HSE06 on r2SCAN geometries predicts that an H atom (neighbours In at 1.87 Å (which has 5 O), In at 1.92 Å (5 O); nearest O at 2.31 and 2.58 Å) at an O vacancy holding one H (charge 0; as H on metal; the missing O was bonded to 4 In; nearest metals In at 1.9 Å, In at 2.0 Å, In at 2.4 Å, In at 3.8 Å and In at 3.8 Å) in a-In-Ga-O (cation ratio In:Ga = 3:1) (remark: not checked against measurements; a learned potential made the glass; it may ionize in a larger cell; this form is never the stable one in HSE06) has an isotropic hyperfine coupling a_iso(¹H) of 20 MHz, a smallest-magnitude principal value of the ¹H hyperfine tensor of 18.7 MHz, a principal ¹H hyperfine coupling constant of intermediate magnitude of 19.1 MHz and a largest-magnitude principal value of the ¹H hyperfine tensor of 22.2 MHz.

r2SCAN+rVV10 gives a free-standing (111) slab of monoclinic (P21/c) ZrO₂ with 5 cation layers (HCl coverage of 1 per 49 Å² on each side) (remark: not checked against measurements) an average nearest-neighbour bond length in cation plane 1 counted inwards from the surface (mean of upper and lower faces) of 2.146 Å, an average nearest-neighbour bond length in cation plane 2 counted inwards from the surface (mean of upper and lower faces) of 2.137 Å and an average nearest-neighbour bond length in cation plane 3 counted inwards from the surface (mean of upper and lower faces) of 2.140 Å.